{"compound": "RuB2", "system": "(110)-oriented film, about 7 Å thick", "method": "vdW-DF-C09", "density of states within about 0.2 eV of the Fermi level [states/eV per atom]": 0.349}